First-principles data

1. triclinic MoTe4Br [P-1]: r2SCAN+rVV10 electron mass within layers 0.45 m_e, electron density of states mass 0.98 m_e, effective density of conduction states at 300 K 2.4e+19 per cm³, distance to the next conduction band 0.30 eV, hole mass 1.0 m_e, hole mass within layers 1.0 m_e
2. monoclinic Fr2C2O4·H2O [C2/c]: r²SCAN energy of formation -1.47 eV/atom
3. RbNdW2O8 [C2/c]: r2SCAN shifted to the HSE06 gap refractive index at long wavelengths 2.04, electronic permittivity 4.17, refractive index at 589 nm 2.09, birefringence at long wavelengths 0.043, birefringence at 589 nm 0.046, Abbe number 32
4. Pt2As [C2/m]: r²SCAN energy of formation -0.22 eV/atom
5. tetragonal Ba3LaMg4 [P4/mmm]: r²SCAN (remark: metallic, and in good metals electrons carry most of the heat) bulk over shear modulus 1.51, longitudinal sound speed 3.26 km/s, transverse sound speed 1.94 km/s, mean sound speed 2.14 km/s, Debye temperature 188 K, minimum lattice thermal conductivity 0.34 W/(m K)
6. tetragonal Cu2MgAlSe4 [I-42m]: r²SCAN resistivity times mean free path along worst axis 44.1 ×10⁻¹⁶ Ω m², spin polarisation of current -40 %
7. orthorhombic La3Zn3Sn2 [Cmcm]: r²SCAN absorption of a small sphere in water (400 to 700 nm) 17 μm²/μm³, absorption of a small sphere in water (700 to 1350 nm) 5.5 μm²/μm³
8. orthorhombic La2Zn3Sn [Fmmm]: r²SCAN log moment slope with log volume 0.33, hydrostatic bulk modulus 59.9 GPa
9. hexagonal Sc3Pd2PtIn3 [P-62m]: r²SCAN mean Bader charge (Sc) 1.59 e, mean Bader charge (Pd) -1.53 e, mean Bader charge (Pt) -1.56 e, mean Bader charge (In) -0.05 e
10. Y5Ir3 [P63/mcm]: r²SCAN permittivity at 633 nm (ε1) -4.7, permittivity at 633 nm (ε2) 19
11. CaCuScSe3 [Cmcm]: r2SCAN shifted to the HSE06 gap calculated onset above band gap 0.29 eV, onset of direct absorption at 10 per μm 2.77 eV, direct absorption at 589 nm 1.6 per μm, efficiency of an ideal solar cell 0.5 μm thick by direct absorption 19.5 %
12. triclinic C14H15NO6 [P-1]: r2SCAN+rVV10 mean Bader charge (C) 0.32 e, mean Bader charge (H) 0.06 e, mean Bader charge (O) -0.95 e, mean Bader charge (N) 0.35 e